Simulation summary

A Cl atom (in Cl3Ti; bonded to Ti) of the adsorbed product of the step O-H* + TiCl4 → O-TiCl3* + HCl on hydroxylated monoclinic ZrO2(-111), with 4.5 bridging OH per nm² (coverage 0.75 per nm²) was studied in r2SCAN ΔSCF on r2SCAN+rVV10 geometries (remark: its lab check passed, but had no case like this; the product may have lower forms), where its core-level Cl 2p3/2 binding energy (from the vacuum level of the adsorbate-free surface, calibrated to one measured line) equals 202.73 eV. Within r2SCAN meta-GGA, a Ga atom (bonded to 4 O; 2.63 Å from the defect) at an O vacancy with one H 3.0 Å away (charge -1; as H on metal; the missing O was bonded to 3 Ga; the metals nearest to the vacant site are Ga at 1.5 Å, Ga at 1.8 Å, Ga at 2.3 Å, Ga at 3.2 Å and Ga at 3.5 Å) in amorphous Ga2O3 (remark: such values missed their lab check; a learned potential made the glass; metals trap two of the electrons) is found to have a quadrupole coupling C_Q of ⁷¹Ga of -17.9 MHz and a field-gradient asymmetry η of 0.83. An O atom (bonded to 1 In and 2 Ga at 1.85 to 2.17 Å) in amorphous In-Ga oxide (In:Ga = 1:1) (defect-free, quenched sample 6) was studied in r2SCAN meta-GGA (remark: such values missed their lab check; a learned potential made the glass), where its quadrupole coupling C_Q of ¹⁷O equals 3.85 MHz and its field-gradient asymmetry η equals 0.42. Within DFT (PBEsol), the band of the rock of CH3 bonded to O (2 modes per cell) at the reacting site before the step OMe* + H* → MeOH (earlier: MeOH dissociates at a bond to H) on clean Ir(111) (1.0 nm² cell) (remark: not checked against measurements) is found to have an infrared intensity (per cell, field normal to the surface) of 5.2 km/mol. a ferroelectric o-phase (Pca21) Hf0.5Zr0.5O2 (001) layer between two grounded Ti-terminated TiN (111) contacts (8 cation planes thick, ordered alloy, rock-salt TiN strained to fit the film, abrupt single-domain model, polarization counted from cubic fluorite, with Sc in place of all the outermost cations and 1/2 O removed for each outermost cation at its top interface, polarized away from the top interface) was studied in r2SCAN+rVV10 (remark: not checked against measurements; the film became distorted at an interface), where its out-of-plane electric field in the film (negative if it opposes the polarization) equals -9.1 MV/cm. Within HSE06 ΔSCF on r2SCAN+rVV10 geometries, an F atom (bonded to Si, and to Ti of the surface; one of 2 alike) of intact adsorbed SiF4 on TiO2(001) (anatase, hydroxylated, terminal OH at 4.7 nm⁻²) (coverage 0.78 per nm²) (remark: its lab check passed, but had no case like this; the real surface's full reconstruction is left out) is found to have a core-level F 1s binding energy (from the vacuum level of the adsorbate-free surface, calibrated to one measured line) of 691.72 eV. Within r2SCAN+rVV10, the nitrogen impurity occupying the oxygen site at a head-to-tail 90° domain wall parallel to (101) in the tetragonal phase of PbTiO3 (charge -1, defect at (0.5, 0, 0.5) of the non-polar parent's cell, one defect per 89 Å² of wall) (remark: not checked against measurements; the periodic cell distorts the wall's potential step; uncorrected for its images' field, which can attract the wall; a lower bound) is found to have a highest overall climb for the wall to pass the defect (easier direction) of 0.097 eV and a highest overall climb for the wall to pass the defect (harder direction) of 0.139 eV. Within harmonic transition-state theory on rev-vdW-DF2, the dissociation of adsorbed Si3H8 into adsorbed SiH3SiH2 and SiH3 on the Co/Si-terminated CoSi(100) surface bearing 1.3 N,N'-diisopropylacetamidinate (iPr-amd) per nm² (1.56 nm² cell, iPr-amd: N,N'-diisopropylacetamidinate) (remark: this method missed its lab check on clean surfaces' barriers; an adsorbate has partly split; an adsorbed state may be short-lived; it may split as it lands) is found to have a log10 of the forward rate constant in s⁻¹ (200 °C) of 8.7, a log10 of the forward rate constant in s⁻¹ (300 °C) of 9.4 and a log10 of the forward rate constant in s⁻¹ (400 °C) of 10.0. Within CCSD(T)//ωB97X-D3(BJ), the gas-phase dissociative electron attachment e⁻ + MoOCl(OiPr) → MoO(OiPr)⁻ + Cl (remark: not checked against measurements; some of this molecule's thresholds have a large triples correction) is found to have a thermochemical threshold energy at 0 K of 3.27 eV. interstitial H near the interface of amorphous Al2O3 on bixbyite In2O3(001) (1.2 Å into the amorphous Al2O3 from interface 1, bonded to 1 O at charge +1, bonded to 2 In at charge -1) was studied in HISS (remark: one site in one model; one charge is only metastable; the same calculation in HSE06 missed its lab check), where its transition level above valence band of bixbyite In2O3 (+1/0) equals 6.50 eV. Within rev-vdW-DF2, the band of the N-H stretch of hydrogen-bonded NH bonded to two Si (one mode per cell) at the reacting site before the step O-H* + Hf(NMe2)4 → O-Hf(NMe2)3* + HNMe2 on β-Si3N4(0001) with 6.0 OH and 6.0 NH per nm² (1.5 nm² cell) (remark: not checked against measurements) is found to have an infrared intensity (per cell, field normal to the surface) of 10 km/mol. Within rev-vdW-DF2, subsurface interstitial F under the Si-terminated ZrSi2(021) surface (axes c < a < b, 1.6 F atoms/nm², most stable site up to 2.58 Å deep) is found to have a vibrational frequency of F in the fixed host (lowest of three modes) of 175 cm⁻¹, a vibrational frequency of F in the fixed host (middle of three modes) of 256 cm⁻¹ and a vibrational frequency of F in the fixed host (highest of three modes) of 391 cm⁻¹. Within r2SCAN+rVV10, an unsupported (-111) nanosheet comprising 6 cationic layers of m-ZrO2 (P21/c) (bare, doped with 2 In for Zr and 1 O vacancy per 44 Å² cell, dopants in the second cation layer) (remark: not checked against measurements; includes a move of the O vacancy to the surface; the k-mesh can miss a band edge) is found to have an ionisation energy (face near the dopants) of 6.12 eV, an ionisation energy (far face) of 6.84 eV, an electron affinity (face near the dopants) of 2.74 eV, an electron affinity (far face) of 3.45 eV and a computed band gap (counting any surface states) of 3.39 eV. InGaZnO4 (space group R3m) with 6.25% B substitution on the Zn sublattice (7.7×10²⁰ cm⁻³) (crystal with Ga and Zn in separate layers, periodic array of neutral dopants, at the undoped r2SCAN lattice, site symmetry m, no spin-orbit coupling) was studied in TASK on r2SCAN geometries (remark: the same calculation in HSE06 missed its lab check; another form is close in energy, and other methods may prefer it), where its rise of the absorption edge (undoped host with as many electrons in rigid bands) equals 0.922 eV, its optical effective mass (undoped host with as many electrons in rigid bands) equals 0.402 m_e and its unscreened plasma energy (undoped host with as many electrons in rigid bands) equals 1.62 eV. Within BEEF-vdW + harmonic transition-state theory on rescaled rev-vdW-DF2 geometries and vibrations, inward diffusion of H on Si/Ti-terminated TiSi2 (C54) (131) (axes a < b < c, the most weakly bound atom of an adsorbed layer of 9.5 H atoms/nm² (7 per cell), with the others left on the surface, from its most stable site up to 2.15 Å deep to that 2.15 to 4.3 Å deep, no tunneling) (remark: not checked against measurements) is found to have a log10 of the rate constant in s⁻¹ (200 °C) of 8.0, a log10 of the rate constant in s⁻¹ (300 °C) of 8.8 and a log10 of the rate constant in s⁻¹ (400 °C) of 9.5. Within HISS + one-dimensional multiphonon theory with HSE06 coupling, the point defect Hg_{In} in bixbyite In2O3 [#206] (on the In site with 6 O neighbours at a mean 2.19 Å, net spin 0 μB at charge +1 and 1 μB at charge 0) (remark: a lower electronic state was found; the host also self-traps holes; such values missed their lab check badly, and real capture can be far faster) is found to have a direct multiphonon capture cross-section at 300 K (hole capture at charge 0) of 2.3e-15 cm².